First-principles data

We ran a mean-field microkinetic model on optB88-vdW//rev-vdW-DF2 (worse than guessing on published processes) on thermal ALD of NiSi on Ni/Si-terminated NiSi(111) from NiCp2, then SiCl4, then H2 (doses: 10 Pa for 2 s then 100 Pa for 10 s then 100 Pa for 10 s, with 5 s purges) (remark: this model missed its lab check; the model has no sink for the precursor's carbon, so any that stays limits growth; no growth of NiSi, with solid C favoured; that may be false, as this functional puts deposition too far uphill) and found that its net per-cycle Ni growth at 400 °C is 0.018 atoms/nm² and its net per-cycle Si growth at 400 °C is 0.018 atoms/nm².

When thermal ALD, film: NiSi2, starting surface: NiSi2(111), Si-terminated, pulse sequence: Ni(CO)4, SiCl4, H2 (doses: 10 Pa for 2 s then 100 Pa for 10 s then 100 Pa for 10 s, with 5 s purges) is calculated with a mean-field microkinetic model on rev-vdW-DF2 (worse than guessing on published processes) (remark: this model missed its lab check; growth from the precursor alone may be false; the model has no sink for the precursor's carbon, so any that stays limits growth; saturation is unsure, as dense layers rebuild the surface; unlimited, CVD-like growth from an endless supply of gas, off the film's composition; not yet steady), the net per-cycle Ni growth at 300 °C is 0.69 atoms/nm² and the net per-cycle Si growth at 300 °C is 0.013 atoms/nm².